PBEsol on rescaled r2SCAN geometries predicts that the substitutional P-S pair (both on Cu sites) in Cu (space group Fm-3m) (supercell, N_sites = 108) (remark: not checked against measurements; the two sharing one site, which wasn't tried, may be lower; only an order of magnitude, with no vibrational entropy) has an equilibrium log₁₀[c_pair/(c_1 c_2)] in dilute solution at 100 °C (c_1 and c_2 for unpaired atoms, all concentrations per host atom) of 2.4 and an equilibrium log₁₀[c_pair/(c_1 c_2)] in dilute solution at 400 °C (c_1 and c_2 for unpaired atoms, all concentrations per host atom) of 1.9.